NiV2F12 (P-1), sheet, 2 layers by LDA+U (remark: doubtful) → mean electron effective mass 8.75 electron masses
Ce₂Ni₂Sn (Immm, no. 71), (001) facet, 3.9 Å thin film by DFT (r2SCAN) → density of states within about 0.2 eV of the Fermi level 3.588 states/eV per atom, spin polarisation near the Fermi level 96.37 %, largest spin moment on one atom 0.865 μB